We ran HSE06 hybrid DFT on Au₂Na₂SeTe [P4mm, #99] and found that its calculated electronic band gap is 0.18 eV.
When a 2D slab of MoO₃ (molybdenum oxide) is calculated with HSE06@PBE, the calculated electronic band gap is 3.24 eV.
When GeN₂OSi [Cm, #8] (+1.5% [100] uniaxial strain) is calculated with DFT (PBE), the calculated electronic band gap is 3.42 eV.
In the lab, unstrained BaTiO3 (Pm-3m) shows a band gap of 3.41 eV (thermal gap from high-temperature equilibrium conductivity (above 600 C), conductivity minimum vs PO2). When cubic BaTiO3 [Pm-3m] (+0.8% biaxial strain in the (001) plane) is calculated with r2SCANh, the calculated electronic band gap is 2.91 eV.